First-principles data

With evGW0@r2SCAN, we obtain for monoclinic As1 B4 P2 Sb1 (Pm) ([010]–[001] shear strain: +4.5%) a calculated band gap of 1.0 eV. Calculations on orthorhombic ordered Mg0.5Cd0.25Zn0.25Te (Pmm2) with r2SCAN meta-GGA yield a calculated band gap of 2.0 eV.